ωB97M-V//r²SCAN+rVV10 run on (3-aminopropyl)triethoxysilane adsorbed on amorphous HfO2 with 6.7 OH per nm², molecular adsorption, coverage 0.42 nm⁻² (remark: not checked against measurements; one small patch, and a learned potential made the glass) finished: adsorption energy (negative if bound) = -2.22 eV
binary-encounter-Bethe (BEB) theory on Hartree-Fock orbitals with an ωB97M-V threshold run on gaseous AlH(SH), name: hydrido(sulfanyl)aluminium (remark: not checked against measurements) finished: total electron-impact ionization cross section at 8 eV = 0.0314 Å², total electron-impact ionization cross section at 10 eV = 0.449 Å², total electron-impact ionization cross section at 12 eV = 1.11 Å², total electron-impact ionization cross section at 15 eV = 2.48 Å², total electron-impact ionization cross section at 20 eV = 4.62 Å², total electron-impact ionization cross section at 30 eV = 6.91 Å²
HSE06+rVV10 on r²SCAN+rVV10 geometries run on one Re atom on free-standing monolayer 1H-MoS2 with one Mo vacancy, where it lands, in a periodic sheet of 80 atoms (remark: the spin state depends on the k-mesh) finished: highest filled level relative to the vacuum (on the atom's side) = -4.72 eV, lowest empty level relative to the vacuum (on the atom's side) = -4.29 eV
optB88-vdW//rev-vdW-DF2 run on elementary step CH2OH* → HCHO* + H* on the Si-terminated (011) surface of MnP-type RhSi (axes b < a < c) (remark: the same calculation in rev-vdW-DF2 missed its lab check) finished: activation barrier from the adsorbed reactant = 0.69 eV
r²SCAN on r²SCAN+rVV10 geometries run on SiOₓ (amorphous, x = 1.5, cell formula Si44O66), reaction Si-O + H2O → Si-OH + H-O of one molecule with one Si-O bond, site-averaged over 3 representative bonds (remark: the same calculation in r2SCAN+rVV10 missed its lab check on reaction energies; the glass is a bond-switching model; at some sites the attacked bond doesn't fully break) finished: reaction energy (from the free gas and the empty glass, negative if favourable) = 0.67 eV
r²SCAN on HSE06 geometries run on Si, tantalum interstitial defect (Ta_i), charge +1, spin 1, about C3v symmetry, nucleus: Si with 4 Si at 2.33 to 2.44 Å and 1 Ta at 2.49 Å, 2.49 Å from the atom with the most spin, mean of 3 alike (remark: the ground state is unsure; sensitive to the k-mesh; the isotropic part lacks core polarization) finished: isotropic ²⁹Si hyperfine coupling a = 9.16 MHz, axial ²⁹Si hyperfine coupling b (A∥ = a + 2b) = 0.93 MHz
r²SCAN+rVV10 run on SiHMe3 adsorbed on Si0.5Ge0.5(100)-(2×1), with one Cl on each dimer atom, molecular adsorption, coverage 0.82 nm⁻² (remark: not checked against measurements; one random arrangement of the alloy) finished: adsorption energy (negative if bound) = -0.27 eV
DFT-HSE06 run on a regular Al-O bond near the interface of amorphous Al2O3 on amorphous InGaZnO4, 0.3 Å into the amorphous InGaZnO4 from interface 1, total charge 0, reaction: among the atoms of Al-O + H2, a step that breaks In-O, Zn-O, Zn-O and H-H and forms Zn-O, Zn-H, Zn-O and O-H (remark: one path at one site in one model; not checked against measurements) finished: energy of the initial state relative to the neutral site alone and H2 in the gas = 0.45 eV, energy of the final state relative to the neutral site alone and H2 in the gas = 1.27 eV